Calculated properties

Q: What does PET-OMat-S (machine-learned potential) give for InY$_2$Pd$_3$ (P4/mmm, #123)?
A: The Voigt–Reuss–Hill shear modulus is 32.07 GPa, the polycrystalline Young's modulus (Hill) is 86.10 GPa, the elastic stiffness constant C$_{11}$ is 120.5 GPa, the elastic stiffness constant C$_{12}$ is 78.07 GPa, the elastic stiffness constant C$_{13}$ is 70.70 GPa and the elastic stiffness constant C$_{33}$ is 139.6 GPa.